Simulation summary

CCSD(T)//ωB97X-D3(BJ) predicts that the gas-phase dissociative electron attachment e⁻ + Au(OH) → Au⁻ + OH (remark: not checked against measurements) has a thermochemical onset at 0 K of 0.09 eV.
PBE0-D3(BJ)//ωB97X-D3(BJ) gives electron-attachment-induced CO loss from gas-phase FeCl(CO)4 giving FeCl(CO)3⁻ (remark: not checked against measurements; the double hybrid and the other functionals disagree) a thermochemical onset at 0 K of -1.70 eV.